Simulation summary

Ca₃Hg₂ (P4/mbm) was studied in r2SCAN, where its formation energy from the elements equals -0.51 eV per atom. As measured, it has a formation enthalpy of -239 kJ/mol, or -0.496 eV/atom (298 K, Knudsen effusion mass spectrometry). ordered AlAs₀.₅Sb₀.₅ (Cm) (61% unlike-species pairs, Cm ordering) was studied in PBE, where its formation energy from the elements equals -0.30 eV per atom. MnGaSe2Br (P2/m) was studied in PBEsol (remark: not the ground state), where its formation energy from the elements equals -0.29 eV per atom. Within PBE, Pt₂NiSb₂ (Ibam) is found to have a formation energy from the elements of -0.33 eV per atom. Within PET-OMat-S (machine-learned potential), Pb₇S₄Se₃ (R-3m) (14% unlike-species pairs, R-3m ordering) is found to have a formation energy from the elements of -0.56 eV per atom. Within PBE, Cu3AuCl4 (I4/mmm) is found to have a formation energy from the elements of -0.11 eV per atom. Within LDA, BaPbZr₂O₆ (P4/mmm) is found to have a formation energy from the elements of -3.21 eV per atom. Zn8S5Se3 (P3m1) was studied in WC, where its formation energy from the elements equals -0.78 eV per atom. Within PBE, La₂SSe₂ (P-6m2) is found to have a formation energy from the elements of -1.81 eV per atom. Cu₂ZnHfSe₄ (I-42m) was studied in PBE (remark: doubtful: it includes the strain energy of another functional's geometry), where its formation energy from the elements equals -0.61 eV per atom. SnPtSe₄ (P2/m) was studied in PET-MAD-S 1.6 (machine-learned potential) (remark: doubtful: it includes the strain energy of another functional's geometry), where its formation energy from the elements equals -0.41 eV per atom. CrMoCN (R3m) was studied in PBE, where its formation energy from the elements equals -0.12 eV per atom. Within r2SCAN+rVV10, Co₂NiCu (I4/mmm) (remark: doubtful: it includes the strain energy of another functional's geometry) is found to have a formation energy from the elements of 0.10 eV per atom. Rb₂WCl₆ (Fm-3m) was studied in PET-OMat-S (machine-learned potential), where its formation energy from the elements equals -1.57 eV per atom. As measured, it has a formation enthalpy of -1429 kJ/mol (single crystal, 298 K). CoMoS2Se2 (Cm) was studied in LDA, where its formation energy from the elements equals -0.54 eV per atom. Within PET-OMat-S (machine-learned potential), TaNbN2 (P-6m2) is found to have a formation energy from the elements of -1.17 eV per atom. Al₄Ga₃P₅As₂ (R3m) was studied in PET-OMAD-S (machine-learned potential), where its formation energy from the elements equals -0.47 eV per atom. Ti₄C₃N (R-3m) was studied in PET-OMat-S (machine-learned potential), where its formation energy from the elements equals -1.13 eV per atom. Mg₃HgZn₂O₆ (Cm) was studied in MACE-MPA-0 (machine-learned potential), where its formation energy from the elements equals -1.94 eV per atom. Ge2Si9C (P3m1) was studied in PET-MAD-S 1.6 (machine-learned potential), where its formation energy from the elements equals 0.19 eV per atom. CsTlTiH₆ (P3m1) was studied in r2SCAN (remark: doubtful: it includes the strain energy of another functional's geometry), where its formation energy from the elements equals 0.04 eV per atom. Within r2SCAN, ordered Ge₀.₅Si₀.₅O₂ (Cmmm) is found to have a formation energy from the elements of -2.33 eV per atom. Within PBE, Ni2NCl (P-4m2) (remark: doubtful: it includes the strain energy of another functional's geometry) is found to have a formation energy from the elements of 0.14 eV per atom. Sm₂Cr₂Fe₁₅ (R-3m) was studied in PBE, where its formation energy from the elements equals 0.04 eV per atom. Mo₃Al₅ (P4/mmm) was studied in PET-OMAD-S (machine-learned potential), where its formation energy from the elements equals -0.13 eV per atom. rock-salt MgSe (Fm-3m) was studied in PBE, where its formation energy from the elements equals -1.24 eV per atom. Experimentally, it has a formation enthalpy of -272.3 kJ/mol, or -1.411 eV/atom (rocksalt, 298 K). CTe₃O (Cm) was studied in LDA (remark: doubtful: it includes the strain energy of another functional's geometry), where its formation energy from the elements equals 0.40 eV per atom. WHfSSe₃ (P3m1) was studied in r2SCAN (remark: doubtful: it includes the strain energy of another functional's geometry), where its formation energy from the elements equals -0.99 eV per atom. Co₂NiAg (Pmm2) was studied in MACE-MPA-0 (machine-learned potential), where its formation energy from the elements equals 0.31 eV per atom. InBN₂ (Cm) was studied in r2SCAN, where its formation energy from the elements equals -0.03 eV per atom. Within TPSS, ordered Sn₀.₇₅Si₁.₂₅GeC (Pm) (remark: doubtful: it includes the strain energy of another functional's geometry) is found to have a formation energy from the elements of 0.31 eV per atom. HfTiSi4 (C2/m) was studied in MACE-MPA-0 (machine-learned potential), where its formation energy from the elements equals -0.57 eV per atom.